Calculated properties

compound; space group; method; computed band gap [eV]
Pd2Cu2InSn; I4mm; r2SCAN+rVV10; 0.00